Computed values

hybrid DFT (HSE06) predicts that the MgGa2Al2 (100) surface in I4/mmm (t_film = 8.2 Å) has a work function of 4.36 eV.
DFT (LDA) predicts that a neutral nickel-on-titanium antisite defect (NiTi) in BaTiNiP2 in I-4m2 (relative to the pure elements, supercell of 25 atoms) (remark: doubtful: it includes the strain energy of another functional's geometry) has a defect formation energy of 1.93 eV.
EV93 predicts that Y2VAsO8 in I-4m2 has a mean electron mass of 2.25 m_e.
DFT (r2SCAN) predicts that a neutral selenium-on-tellurium antisite defect (SeTe) in Zn4S2SeTe in P-4m2 (relative to the pure elements, supercell of 32 atoms) has a defect formation energy of -0.76 eV.
DFT (LDA) predicts that MgAg2Ga5 in Pbam has a density of states within about 0.4 eV of the Fermi level of 0.331 states/eV per atom.
DFT (r2SCAN) gives the VRh4Pt4 (100) surface in I4/mmm (t_film = 8.1 Å) a surface energy of 2.54 J/m2.
DFT (r2SCAN) predicts that La2IrPd in Amm2 has a volume of 24.6 Å³/atom.
DFT (PBEsol) predicts that a 2D sheet of 1T-CrTe2 (1 layer thick) has a density of states within about 0.2 eV of the Fermi level of 0.670 states/eV per atom, a spin polarisation near the Fermi level of 70.56 % and a largest spin moment on one atom of 2.639 μB.
DFT (PBEsol) predicts that a neutral nitrogen-site vacancy (VN) (next to 4 Al) in GaAl3N2As2 in P3m1 (relative to the pure elements, supercell of 32 atoms) has a defect formation energy of 2.84 eV.
B1WC gives Sn2Pt2S7Se in Pm a theoretical widest gap near the Fermi level of 1.770 eV and a theoretical gap between filled and empty levels of 1.770 eV.
DFT (r2SCAN) gives the (100) surface of Hg2Zn3S4Se in I-4m2 (5.9 Å film) an electron affinity of 4.16 eV.
hybrid DFT (HSE06) predicts that the CsPdBr3 (110) surface in C2/c (t_film = 12.7 Å) has an electron affinity of 3.70 eV.
DFT (r2SCAN) predicts that the (110) surface of Zr2O in Pnnm (11.4 Å film) has a theoretical band gap of 0.00 eV.
r2SCAN+rVV10 gives cobalt substituting for iron (Co_Fe) in V6FeIr in Pm-3 (1/4 substitution) a substitution energy of -0.38 eV.
v2-sregTM gives V2Se3 in P21/m a density of states within about 0.2 eV of the Fermi level of 0.658 states/eV per atom.
HISS predicts that gallium substituting for scandium (GaSc) in AlB2-type ScB2 (25% Ga-doped) has a density of states within about 0.4 eV of the Fermi level of 0.229 states/eV per atom.
DFT (r2SCAN) gives Pd2Al in I4/mmm a lattice constant a of 2.944 Å, a lattice constant c of 9.933 Å, a density of 9.254 g/cm³, a mean distance to the nearest neighbour of 2.562 Å and a shortest distance between two atoms of 2.562 Å. Measurements on Pd2Al (Pnma) find a density of 9.339 g/cm³ (X-ray).
PBEsol+DMFT predicts that MnC6N6H8O2 in C2/m has a largest lasting moment of a d shell in the paramagnet of 4.791 μB and a largest instantaneous moment of a d shell of 4.812 μB.
r2SCAN+rVV10+SOC gives Ag7Sn in Fm-3m (remark: doubtful) a density of states within about 0.4 eV of the Fermi level of 0.269 states/eV per atom.
rVV10 predicts that MgTi in P4/nmm has a theoretical band gap of 0.00 eV.
DFT (PBEsol) predicts that CaYPt2 in Amm2 has a transverse speed of sound in a polycrystal of 1.826 km/s and an elastic Debye temperature of 218.5 K.
DFT (r2SCAN) gives the VPt5Ni6 (001) surface in Immm (t_film = 16.9 Å) a surface energy of 2.10 J/m2.
hybrid DFT (HSE06) gives scandium substituting for yttrium (ScY) in YCu2Zn3 in P6/mmm (1/6 substitution) a substitution energy of 0.52 eV.
DFT (PBEsol) predicts that SrFe2NAs in Cmcm has a density of states within about 0.2 eV of the Fermi level of 0.669 states/eV per atom, a shear modulus (Hill average) of 84.48 GPa, a Young's modulus (Hill average) of 212.8 GPa, a Poisson's ratio (Hill average) of 0.259, a longitudinal speed of sound in a polycrystal of 6.121 km/s and a transverse speed of sound in a polycrystal of 3.489 km/s.
hybrid DFT (HSE06) predicts that MgHg2ZnS4 in P3m1 has a theoretical widest gap near the Fermi level of 1.366 eV and a theoretical gap between filled and empty levels of 1.366 eV.
DFT (r2SCAN) gives tin substituting for iron (SnFe) in LiFeW2O8 in C2/c (1/4 substitution) (remark: not the ground state; doubtful: two programs disagree under PBEsol) a substitution energy of -0.27 eV.
DFT (PBEsol) gives neutral interstitial yttrium (Y_i) in K2YBiS4 in P2/m (periodic cell with 32 atoms) a net spin moment of the cell of 1 μB and a largest spin moment on one atom of 0.257 μB.
hybrid DFT (HSE06) gives Mg2ZnV2O8 in C2/m a shear modulus (Hill average) of 63.00 GPa, a Young's modulus (Hill average) of 161.7 GPa, an energy of mixing from Mg3V2O8 and Zn3V2O8 in the R-3m structure of -1.836 meV/atom, a Poisson's ratio (Hill average) of 0.283, a longitudinal speed of sound in a polycrystal of 7.231 km/s and a transverse speed of sound in a polycrystal of 3.976 km/s.
DFT (r2SCAN) gives the Hf6In5Sb (010) surface in Cmmm (t_film = 13.2 Å) a mean distance to the nearest neighbour of 3.051 Å, a distance between the film's outermost nuclei of 11.84 Å and a shortest distance between two atoms of 2.994 Å.
AM05 gives the VMnFeCo (110) surface in F-43m (t_film = 4.0 Å) (remark: doubtful: it includes the strain energy of another functional's geometry) a surface energy of 2.91 J/m2.
DFT (r2SCAN) gives HgZn4STe4 in Imm2 a hole mass (harmonic mean over directions) of 0.209 m_e.
r2SCAN+D3(BJ) predicts that germanium substituting for aluminum (GeAl) in AlSBr in C2/m (1/12 substitution) has a net spin moment of the cell of 1 μB and a largest spin moment on one atom of 0.209 μB.